Simulation summary

Compound  Space group  System  Theory  Remark  Relaxation volume in charge state 0 [Å^3]  Slope of the defect formation energy versus biaxial strain in the (001) plane (tensile positive) for charge state 0 [meV/%]  Rate of change of the formation energy with uniaxial-stress tensile strain along [100], q = 0, lowest value over orientations [meV/%]  Maximum ∂E_form/∂ε over orientations, uniaxial tension along [100] with lateral relaxation, charge state 0 [meV/%]
wurtzite zinc oxide  P6₃mc  pair made of Zn-site Cu and Zn-site Na, energetically preferred configuration in each charge state  r2SCAN  not checked against measurements  3.6  -30  -12  1